Simulation summary

Within PBEsol, monoclinic SnSi5Ge6 (C2) (+2% strain applied along the [010] axis) is found to have a volume of 22.6 Å³ per atom.
rhombohedral Al2AsSb (R3m) (+0.5% equibiaxial strain in (0001)) was studied in PBEsol, where its strain normal to the (0001) plane equals -0.275 %.
orthorhombic TiVSi4 (F222) was studied in PBE, where its volume equals 13.4 Å³ per atom.
tetragonal Ta2RuFe (P4/mmm) (lattice parameters set to V2RuFe values) was studied in PBEsol, where its net magnetic moment equals 0.28 μB per atom.
Ge5Si3 (P3m1) (-3.6% uniaxial strain along [0001]) was studied in PBE, where its volume equals 22.0 Å³ per atom.
Within SCAN, a sheet of WMoS4 is found to have an ionization potential of 6.09 eV.
tetragonal Mn2GaAl2 (P4/m) was studied in PBE, where its volume equals 13.7 Å³ per atom.
A sheet of MoReSe3S (-1.2% uniaxial strain along a shortest lattice vector) was studied in LDA, where its density of states within about 0.2 eV of the Fermi level equals 0.425 states/eV per atom.
Within TPSS, orthorhombic GaAlNP (Pmm2) (+1% strain applied along the [100] axis) (remark: doubtful: it includes the strain energy of another functional's geometry) is found to have an energy relative to the unstrained cell of 1.474 meV/atom.
triclinic InGaAlSb3 (P1) (ordering with P1 symmetry, 62% of pairs unlike) was studied in PBEsol (remark: doubtful: the gap is so narrow that the bands may be inverted), where its mean electron effective mass equals 0.02 electron masses.
trigonal PbZnS2 (P3m1) was studied in PBE+U, where its hole mass (harmonic mean over directions) equals 0.618 m_e.
rutile titanium(IV) oxide (P4_2/mnm) (shear strain of +1.5% between the [001] and [100] directions) was studied in GFN1-xTB (tight binding), where its theoretical smallest direct gap equals 1.487 eV. Experimentally, unstrained TiO2 (rutile, P42/mnm) has a smallest direct gap of 3.2 eV.
Within PBE, delta-titanium(II) hydride (at p = 6 GPa) (remark: without LO-TO splitting) is found to have a highest zone-center phonon frequency of 1338 cm⁻¹.
Within PET-MAD-S 1.6 (machine-learned potential), tetragonal SrPbTi2O6 (P4/mmm) (-3% strain applied along the [001] axis) is found to have a volume of 11.9 Å³ per atom.
Within LDA, TaMoS4 (P-3m1) (-0.8% biaxial strain in the (10-10) plane) (remark: doubtful) is found to have a density of states within about 0.4 eV of the Fermi level of 0.320 states/eV per atom.
hexagonal Ga3V3N8 (P-6) was studied in PBE, where its density equals 4.245 g/cm³, its mean distance to the nearest neighbour equals 1.803 Å, its lattice constant a equals 8.221 Å, its lattice constant c equals 3.169 Å and its mean distance from the Ga site to its 4 nearest neighbours equals 1.942 Å.
orthorhombic lanthanum diantimonide (Cmcm) was studied in PBEsol, where its lattice constant a equals 4.472 Å, its lattice constant b equals 17.21 Å, its lattice constant c equals 4.424 Å, its density equals 7.460 g/cm³, its mean distance to the nearest neighbour equals 3.159 Å and its shortest distance from La to its first shell of neighbours equals 3.223 Å.
Within GW (G0W0@PBE), monoclinic SnSi3O8 (C2/m) is found to have a theoretical band gap of 5.32 eV.
Within PBE, monoclinic PtNi3SiGe3 (Pm) is found to have a density of states within about 0.2 eV of the Fermi level of 0.326 states/eV per atom.
tetragonal Sc2AsPO8 (I-4m2) (+2% strain applied along the [100] axis) was studied in SevenNet-0+D3(BJ) (machine-learned potential), where its volume equals 11.3 Å³ per atom.
trigonal KAu3O2 (P-3m1) (lattice parameters set to RbAu3O2 values) was studied in HSE06@PBE, where its theoretical band gap equals 2.65 eV.
A 2D sheet of moly disulfide (under an in-plane biaxial strain of +3.6%) was studied in non-SCC DFTB+LJ (tight binding), where its energy relative to the unstrained cell equals 53.18 meV/atom and its mean in-plane stress, positive in tension equals 7.271 N/m.
BaTiCO (P3m1) was studied in PBEsol (remark: doubtful), where its hole mass (harmonic mean over directions) equals 1.888 m_e.
Within SCAN, tetragonal SnSi2CO8 (P-4m2) is found to have a mean electron effective mass of 0.74 electron masses.
Within r²SCAN+D3(BJ), β-titanium is found to have a density of states within about 0.2 eV of the Fermi level of 2.139 states/eV per atom and a mean Fermi velocity of 3.103 10⁵ m/s.
Within PBE, tetragonal Ga4Sb3Bi (P-4m2) is found to have a volume of 30.8 Å³ per atom.
Within PBEsol, rhombohedral Tl3AsS3 (R3m) (-2% equibiaxial strain in (11-20)) is found to have a mean electron effective mass of 0.55 electron masses.
triclinic MgTiS3 (P1) was studied in MACE-MPA-0 (machine-learned potential), where its volume equals 20.2 Å³ per atom.
Within HSE06@PBE, tetragonal Pb2HfSnO6 (P4/mmm) (at p = 5 GPa) is found to have a theoretical smallest direct gap of 3.628 eV.
Within PBE+D3(BJ), trigonal Ti2Sn2S7Se (P3m1) (-0.8% strain applied along the [1-100] axis) is found to have an energy relative to the unstrained cell of 0.595 meV/atom and a uniaxial stress, positive in tension of -1.031 GPa.
rhombohedral LuAuH2F2 (R3m) was studied in PBE+D3(BJ), where its density equals 7.812 g/cm³, its mean distance to the nearest neighbour equals 2.014 Å, its lattice constant a equals 3.449 Å, its lattice constant c equals 25.50 Å and its mean distance from the Au site to its 3 nearest neighbours equals 1.992 Å.
orthorhombic SrTiPt2Ga2 (Imm2) was studied in LDA (remark: doubtful: it includes the strain energy of another functional's geometry), where its formation energy equals -0.62 eV per atom.